First-principles data

When an O atom (bonded to 2 In, 1 Ga and 1 Zn; 3.33 Å from the defect) at an O vacancy (charge +2; the missing O was bonded to 3 In and 1 Ga; nearest metals In at 2.2 Å, Ga at 2.4 Å, In at 2.4 Å, In at 2.6 Å and Ga at 3.4 Å) in a-InGaZnO4 is calculated with r2SCAN (remark: such values missed their lab check; a learned potential made the glass), the quadrupole coupling C_Q of ¹⁷O is -1.67 MHz and the field-gradient asymmetry η is 0.88.